Calculated properties

* AlGaInP3 in Cm, uniaxial [010] strain of -1.5%: r²SCAN (remark: doubtful) electron effective mass 0.36 m_e
* PbAl2ZrO6 in R32, on the lattice of BaAl2ZrO6: GGA-PBEsol electron effective mass 1.37 m_e
* Bi2CsF8Rb in P2/m, -1% (010) biaxial strain: GGA-PBEsol electron effective mass 1.26 m_e
* Ag6Al5GaO12 in P-31m: r²SCAN electron effective mass 0.49 m_e
* Cl2CsRb in P4/mmm, +2% (001) biaxial strain: RPBE electron effective mass 0.38 m_e
* CuF4Sb in R-3m: GGA-PBE electron effective mass 1.09 m_e
* 8H-CSi in P63mc, +1.6% (10-10) biaxial strain: GFN1-xTB (tight binding) electron effective mass 0.53 m_e; vs experiment: unstrained CSi (α, wurtzite, P63mc): electron mass = 0.6 m_e
* CuI in P3m1, +2% biaxial strain in the (0001) plane: GLLB-SC electron effective mass 0.23 m_e; vs experiment: unstrained CuI (F-43m): electron mass = 0.3 m_e (from emission band temperature shift, exciton-electron collision emission)
* Mo2S6W, 2D sheet, ε_biax = +3.6% in plane: GGA-PBE electron effective mass 0.35 m_e
* GeZrO4 in P21/m, -2% uniaxial strain along [010]: GGA-PBEsol electron effective mass 1.24 m_e
* monoclinic AlNbO4 in C2/m: GGA-PBEsol (remark: doubtful) electron effective mass 1.29 m_e
* AlB3N4 in Imm2, at a pressure of 1.5 GPa: GLLB-SC electron effective mass 0.69 m_e
* orthorhombic BaO3Pb, uniaxial [100] strain of +1%: r²SCAN electron effective mass 0.56 m_e
* HfO2 in P42/nmc: GGA-PBEsol electron effective mass 0.89 m_e
* Cs2O6SSeZn in R-3m, +1% (0001) biaxial strain, out-of-plane dimension fixed: GGA-PBEsol electron effective mass 0.55 m_e
* S5Se3Sn4 in Cm, -0.5% (001) biaxial strain: GGA-PBE electron effective mass 0.39 m_e